First-principles data

formula & symmetry & case & functional & remark & result \\
\hline
alpha-gallium(III) nitride & - & sulfur replacing nitrogen adjacent to manganese replacing gallium, charge +1, spin 2, about Cs symmetry, nucleus: Mn with 3 N at 1.90 to 1.97 Å and 1 S at 2.34 Å, part of the defect and with the most spin & HSE06 & not checked against measurements & ⁵⁵Mn quadrupole coupling constant C$_{Q}$ -31.2 MHz; electric field gradient asymmetry parameter 0.34 \\
3C-SiC & F-43m & Mn on Si's site, 3C polytype, charge -2, spin 5/2, about Td symmetry, nucleus: Mn with 4 C at 2.06 Å, part of the defect and with the most spin & DD-PBE0 on HSE06 geometries & not checked against measurements & ⁵⁵Mn quadrupole coupling constant C$_{Q}$ 0.00 MHz \\
rutile titania & - & manganese replacing titanium, charge -2, spin 5/2, about D2h symmetry, nucleus: Mn with 6 O at 2.07 to 2.11 Å, part of the defect and with the most spin & HSE06 & not checked against measurements & ⁵⁵Mn quadrupole coupling constant C$_{Q}$ 16.9 MHz; electric field gradient asymmetry parameter 0.29 \\